{"formula": "TiN (100), bare", "case": "Mo(CO)6 adsorbed on a full inhibitor layer of 2,2,6,6-tetramethyl-3,5-heptanedione (enol) (bound by Hthd → C11H19O2* + ½ H2; 1.7 per nm²), 1.78 nm² periodic slab model", "xc": "r2SCAN+rVV10", "remark": "not checked against measurements; its electronic state is in doubt", "ΔE_ads for the molecularly adsorbed state (negative = stable) [eV]": -0.50}
{"formula": "clean distorted cubic-phase TaN(100)", "case": "reaction MoOCl4 → MoOCl3* + Cl*, A = 1.54 nm², P = 10 Pa", "xc": "transition-state theory on optB88-vdW//r2SCAN+rVV10", "remark": "r2SCAN+rVV10 missed its lab check on sticking probabilities; a bond of the adsorbed molecule is much longer than in the gas; a structure isn't fully relaxed; its electronic state is in doubt; other bonds change too; the ideal slab's distortion is peculiar to this cell", "log10(r_net / s⁻¹) per site at 150 °C, competing reactions neglected": 4.2, "log10(r_net / s⁻¹) per site at 250 °C, competing reactions neglected": 4.1, "log10(r_net / s⁻¹) per site at 350 °C, competing reactions neglected": 3.8, "log10(r_net / s⁻¹) per site at 450 °C, competing reactions neglected": 3.4}